Calculated properties

With RPBE//r2SCAN+rVV10, we obtain for the reaction Ga(C2H5)* + F* + Zn(C2H5)2(g) → Ga(C2H5)2* + ZnF(C2H5)(g) at the added Ga atom (originally bonded to 6 F) on GaF3(01-12) plus one GaF3 unit (2.01 nm² cell) (remark: not checked against measurements) a ligand uptake energy (negative = exothermic) of -0.42 eV.
With RPBE//r2SCAN+rVV10, we obtain for the reaction Zr(tfac)2* + Htfac(g) → Zr(tfac)3* + H* (on O) (tfac = trifluoroacetylacetonate) at a top Zr atom (originally bonded to 6 O) on ZrO2(-111) (monoclinic phase, bare surface) (1.33 nm² cell) (remark: not checked against measurements; a state may be metastable; crowded by its periodic images; the last uptake includes an O atom's return to its site) a ligand uptake energy (negative = exothermic) of 0.98 eV.
With HSE06-D3(BJ)//r2SCAN+rVV10, we obtain for the reaction Ba(NMe2)* + F* + HNMe2(g) → Ba(NMe2)2* + HF(g) at a top Ba atom (originally bonded to 7 F) on BaF2(111) (1.48 nm² cell) (remark: not checked against measurements) a ligand uptake energy (negative = exothermic) of 2.07 eV.
Calculations on the reaction Zr* + F* + C2H6(g) → Zr(C2H5)* + HF(g) at a top Zr atom (originally bonded to 6 F) on non-crystalline ZrF4 (1.39 nm² cell) with ωB97M-V//r2SCAN+rVV10 (remark: not checked against measurements; one site of one small amorphous model) yield a ligand uptake energy (negative = exothermic) of 2.34 eV.
With r2SCAN+rVV10, we obtain for the reaction Mg* + F* + H2O(g) → Mg(OH)* + HF(g) at a top Mg atom (originally bonded to 5 F) on MgF2(110) (1.58 nm² cell) (remark: not checked against measurements) a ligand uptake energy (negative = exothermic) of 0.58 eV.
Calculations on the reaction CuCl2* + NH3(g) → CuCl2(NH3)* at a top Cu atom (originally bonded to 3 O) on bare CuO(111) (1.39 nm² cell) with RPBE//r2SCAN+rVV10 (remark: not checked against measurements; a state may be metastable; its electronic state is in doubt; r2SCAN+rVV10 distorts this crystal's cell) yield a ligand uptake energy (negative = exothermic) of -0.45 eV.
Calculations on the reaction NiCl2* + CO(g) → NiCl2(CO)* at a top Ni atom (originally bonded to 5 O) on bare NiO(100) (1.38 nm² cell) with r2SCAN+rVV10 (remark: not checked against measurements; a state may be metastable) yield a ligand uptake energy (negative = exothermic) of -0.83 eV.
Calculations on the reaction Hf* + F* + Hhfac(g) → Hf(hfac)* + HF(g) at a top Hf atom (originally bonded to 6 F) on HfF4(-111) (1.78 nm² cell) with rev-vdW-DF2//r2SCAN+rVV10 (remark: not checked against measurements) yield a ligand uptake energy (negative = exothermic) of -0.32 eV.